formula; system; functional; result
bare Cu(111) slab; "reaction C8H17S* + H2O → OctSH + OH* at a full inhibitor layer of 1-octanethiol (bound by OctSH → C8H17S* + ½ H2; 6.1 per nm²), 1.48 nm² surface unit cell"; r²SCAN+rVV10; "H–S separation at the saddle point for the bond that forms 1.38 angstrom; dTS(O–H) of the bond cleaved in the reaction 1.64 angstrom; S-Cu interatomic distance at the TS geometry (min. of 3 bonds broken in the reaction) 2.38 angstrom; longest sulfur–copper distance in the transition state among the 3 such bonds broken in the reaction 3.60 angstrom; lower bound on the imaginary frequency along the reaction coordinate at the transition state 48 1/cm; ΔZPE‡ relative to the separated reactants 0.01 eV"
bare Mo(110); "reaction C8H17S* + H2 → OctSH + H* at a full inhibitor layer of 1-octanethiol (bound by OctSH → C8H17S* + ½ H2; 5.9 per nm²), 1.54 nm² cell"; r²SCAN+rVV10; "H–S separation at the saddle point for the bond that forms 1.59 angstrom; H-H distance at the transition state, for a bond that the reaction breaks 2.16 angstrom; S-Mo interatomic distance at the TS geometry (min. of 3 bonds broken in the reaction) 2.34 angstrom; longest sulfur–molybdenum distance in the transition state among the 3 such bonds broken in the reaction 2.58 angstrom; lower bound on the imaginary frequency along the reaction coordinate at the transition state 598 1/cm; ΔZPE‡ relative to the separated reactants 0.06 eV"